crystal	symmetry	case	method	remark	result
LiReSbBi	No. 139	-	DFT (r2SCAN)	doubtful	largest spin moment on one atom 0.547 μB
ScB2As3	No. 164	under 4.5 GPa	PBE+D3(BJ)	-	volume 14.8 Å³/atom
Ti-W-Nb-Co compound TiWNb2Co8	No. 156	-	DFT (PBE)	-	density of states within about 0.4 eV of the Fermi level 1.466 states/eV per atom; spin polarisation near the Fermi level -3.70 %; largest spin moment on one atom 0.397 μB
ZrGeN2	P4/mmm	-	MACE-MPA-0 (machine-learned potential)	-	shear modulus (Hill average) 48.83 GPa; Young's modulus (Hill average) 132.2 GPa; elastic constant C11 302.7 GPa; elastic constant C12 95.75 GPa; elastic constant C13 86.06 GPa; elastic constant C33 232.3 GPa
diantimony trisulfide	-	two-dimensional (2D) nanosheet, uniaxially strained by -0.8% along a shortest lattice vector	BLYP	-	calculated smallest direct gap 1.159 eV
lanthanum copper indium oxide LaCu2InO4	No. 12	(001) in-plane biaxial strain of +1%	DFT (PBE)	-	longest distance from In to its first shell of neighbours 2.305 Å; strain normal to the (001) plane -1.206 %
AgO4I	No. 121	(001) in-plane biaxial strain of +1%	PBE+D3(BJ)	-	strain normal to the (001) plane -1.204 %
ordered Sn0.5Ge0.25Si0.25	No. 25	(001) in-plane biaxial strain of +1.5%	PET-OMat-S (machine-learned potential)	-	volume 29.3 Å³/atom